First-principles data

When Pt2IrCu3 (P4/mmm) is calculated with MACE-MPA-0 (machine-learned potential), the lowest zone-centre optic mode frequency (negative when imaginary) is 60.74 1/cm. When CdHg3Zn4S8 (P3m1) is calculated with PBEsol, the lowest zone-centre optic mode frequency (negative when imaginary) is 17.96 1/cm. We ran LDA on La₂OSe₂ (Ibam) and found that its lowest zone-centre optic mode frequency (negative when imaginary) is 83.94 1/cm. We ran r²SCAN on wurtzite MgTe (P63mc) (+1.5% biaxial strain in the (0001) plane) and found that its lowest zone-centre optic mode frequency (negative when imaginary) is 43.28 1/cm, its orientation-averaged phonon thermal conductivity at room temperature is 17.85 W m-1 K-1, its lattice thermal conductivity perpendicular to the c axis at room temperature is 17.03 W m-1 K-1, its c-axis component of the lattice thermal conductivity tensor at room temperature is 19.50 W m-1 K-1 and its isotopically pure lattice thermal conductivity κ_pure at room temperature, averaged over x, y and z is 19.13 W m-1 K-1. We ran PET-OMAD-S (machine-learned potential) on AuPt₂La (P4/mmm) and found that its lowest zone-centre optic mode frequency (negative when imaginary) is 73.73 1/cm. We ran r²SCAN on ZnHgMg₂S₄ (P3m1) and found that its lowest zone-centre optic mode frequency (negative when imaginary) is 28.56 1/cm, its average ε∞ is 5.056 and its orientationally averaged refractive index in the long-wavelength limit is 2.248. We ran optB88-vdW on Au₂HfMg (Fm-3m) and found that its lowest zone-centre optic mode frequency (negative when imaginary) is 84.46 1/cm. When Rb₂TeO₂F₄ (I4/m) is calculated with r²SCAN, the lowest zone-centre optic mode frequency (negative when imaginary) is 60.11 1/cm, the average ε∞ is 2.115, the orientationally averaged refractive index in the long-wavelength limit is 1.454 and the birefringence (ne − no) is 0.044. We ran r²SCAN on MgZnGe (F-43m) and found that its lowest zone-centre optic mode frequency (negative when imaginary) is 175.9 1/cm and its 300 K electron mean free path is 16.03 nm. When Bi₂BaNa₄ (R-3m) is calculated with PBEsol, the lowest zone-centre optic mode frequency (negative when imaginary) is 43.92 1/cm. We ran PET-MAD-S 1.6 (machine-learned potential) on Sn₂GaZnBa (I-4m2) and found that its lowest zone-centre optic mode frequency (negative when imaginary) is 17.66 1/cm. We ran PBEsol on B19 TiPd (Pmma) (-1.2% biaxial strain in the (100) plane) and found that its lowest zone-centre optic mode frequency (negative when imaginary) is 76.51 1/cm.